First-principles data

With RPBE on rescaled r²SCAN geometries, we obtain for an isolated [001] wire in vacuum, 0.59 nm in diameter, of ZrSi$_{2}$ in #63 (wire stoichiometry Zr$_{2}$Si$_{4}$, 6 atoms in the 1D unit cell, temperature 300 K, axial current flow) (remark: not checked against measurements) a ballistic conductance of 2.63 G₀, a ballistic conductance per cross-sectional area of 0.732 ×10¹⁵ S/m², a ratio to the bulk's ballistic conductance per area of 1.92, a ratio to the bulk's conductivity (at the same constant relaxation time) of 1.65 and a share of the ballistic conductance in the majority spin channel of 81 %. With DFT (r2SCAN), we obtain for an isolated [110] wire in vacuum, 2.29 nm in diameter, of Ag in #225 (temperature 300 K, axial current flow, 69 atoms in the 1D unit cell) (remark: not checked against measurements) a ballistic conductance of 45.0 G₀, a ballistic conductance per cross-sectional area of 0.847 ×10¹⁵ S/m², a ratio to the bulk's ballistic conductance per area of 0.934 and a ratio to the bulk's conductivity (at the same constant relaxation time) of 0.834. With PBEsol on rescaled r²SCAN geometries, we obtain for an isolated [100] wire in vacuum, 0.44 nm in diameter, of TaC in #225 (wire stoichiometry Ta$_{3}$C$_{3}$, 6 atoms in the 1D unit cell, temperature 300 K, axial current flow) (remark: not checked against measurements; very sensitive to the Fermi level) a ballistic conductance of 1.18 G₀, a ballistic conductance per cross-sectional area of 0.618 ×10¹⁵ S/m², a ratio to the bulk's ballistic conductance per area of 0.650 and a ratio to the bulk's conductivity (at the same constant relaxation time) of 0.512. With DFT (r2SCAN), we obtain for an isolated [100] wire in vacuum, 1.03 nm in diameter, of ZrN in #225 (wire stoichiometry Zr$_{16}$N$_{16}$, 32 atoms in the 1D unit cell, temperature 300 K, axial current flow) (remark: not checked against measurements) a ballistic conductance (Fermi level shifted by -0.2 eV) of 8.93 G₀, a ballistic conductance (Fermi level shifted by -0.1 eV) of 9.02 G₀, a ballistic conductance (Fermi level shifted by +0.1 eV) of 10.2 G₀ and a ballistic conductance (Fermi level shifted by +0.2 eV) of 11.8 G₀. Calculations on an isolated [0001] wire in vacuum, 0.42 nm in diameter, of Ni$_{2}$Al$_{3}$ in #164 (wire stoichiometry Al$_{3}$Ni$_{2}$, 5 atoms in the 1D unit cell, temperature 300 K, axial current flow) with PBEsol on rescaled r²SCAN geometries (remark: not checked against measurements; run without spin, though it may be magnetic) yield a ballistic conductance (Fermi level shifted by -0.2 eV) of 1.95 G₀, a ballistic conductance (Fermi level shifted by -0.1 eV) of 2.02 G₀, a ballistic conductance (Fermi level shifted by +0.1 eV) of 2.97 G₀ and a ballistic conductance (Fermi level shifted by +0.2 eV) of 2.90 G₀. With RPBE on rescaled r²SCAN geometries, we obtain for a free-standing 0.96 nm diameter [110] nanowire of RuSi in Pm-3m (24 atoms per repeat, as Ru12Si12, 300 K, current along the wire) (remark: not checked against measurements) a ballistic conductance of 6.95 G₀, a ballistic conductance per cross-sectional area of 0.731 ×10¹⁵ S/m², a ratio to the bulk's ballistic conductance per area of 1.66 and a ratio to the bulk's conductivity (at the same constant relaxation time) of 0.882. Calculations on a free-standing 0.81 nm diameter [010] nanowire of Ni2Si in Pnma (18 atoms per repeat, as Ni12Si6, 300 K, current along the wire) with DFT (r2SCAN) (remark: not checked against measurements; partly reconstructed from the ideal cut) yield a ballistic conductance of 4.45 G₀, a ballistic conductance per cross-sectional area of 0.664 ×10¹⁵ S/m², a ratio to the bulk's ballistic conductance per area of 1.02 and a ratio to the bulk's conductivity (at the same constant relaxation time) of 0.913.